Computed values

Calculations on an fcc Cu bicrystal with substitutional F at its Σ5 (310)[001] symmetric tilt boundary (one F per 0.20 nm² of grain boundary, 0 K tensile test along the boundary normal without Poisson contraction, 40-site bicrystal, smallest width 3.6 Å, boundary separation 12 Å, strain referenced to the pristine bicrystal length, tensile positive) with r²SCAN (remark: not fully relaxed) yield a tensile stress at 12.75% strain of 8.2 GPa, a tensile stress at 13.5% strain of 8.8 GPa, a tensile stress at 15% strain of 9.0 GPa, a tensile stress at 18% strain of 8.6 GPa and a tensile stress at 21% strain of 9.1 GPa.

Calculations on the Σ3 (111)[1-10] symmetric tilt grain boundary in fluorite NiSi2 (extension normal to the interface at 0 K, in-plane cell vectors frozen, 30-site bicrystal, minimum width 3.8 Å, interfaces 16 Å apart, 450 eV kinetic energy cutoff, strain relative to the solute-free bicrystal length, tensile stress positive) with GGA-PBEsol (remark: not fully relaxed) yield a tensile stress at 9.75% strain of 9.6 GPa, a tensile stress at 10.5% strain of 8.2 GPa and a tensile stress at 12% strain of 8.9 GPa.